Simulation summary

## two-atom system of uncharged Mg and Kr in free space, ΔE = E_pair − ΣE_atom, lowest electronic state identified
scalar-relativistic ωB97M-V results
remark: not checked against measurements
E_int at R = 0.2 Å: 8261.1 eV
E_int at R = 0.25 Å: 5181.5 eV
E_int at R = 0.3 Å: 3389.4 eV
E_int at R = 0.35 Å: 2306.8 eV
E_int at R = 0.4 Å: 1634.3 eV
E_int at R = 0.45 Å: 1201.2 eV

## In-Zn-O in the amorphous phase (In:Zn at. ratio 1:3), O atom (bonded to 1 In and 3 Zn; 3.98 Å from the defect) at an O vacancy (charge 0; the missing O was bonded to 2 In and 2 Zn; nearest metals In at 1.4 Å, Zn at 2.1 Å, In at 2.7 Å, Zn at 3.2 Å and Zn at 3.3 Å)
HSE06 on r²SCAN geometries results
remark: such values missed their lab check; a learned potential made the glass; includes a lasting rearrangement of the glass; the sign means little, as η is near 1
¹⁷O quadrupole coupling C_Q (eQV_zz/h): -1.53 MHz

## bare TiN(100), etch step *Ti + *NH2 + HCl(g) → *Ti-Cl + NH3(g) (HCl turning NH2 into NH3; once the site has reacted with 2 HCl), 1.16 nm² cell
r²SCAN+rVV10 results
remark: not checked against measurements
net reaction energy including product desorption, relative to the separated reactants: -1.09 eV
minimum ΔE_rxn over the sites sampled (separated reactants → separated products): -1.38 eV
energy of the adsorbed product state with respect to the separated reactants: -2.57 eV

## gas-phase dissociation Rh(EtCp)(C2H4) → Rh(C2H4) + EtCp
B2GP-PLYP-D3(BJ)//ωB97X-D3(BJ) results
remark: not checked against measurements
bond strength (BDE, 0 K): 3.58 eV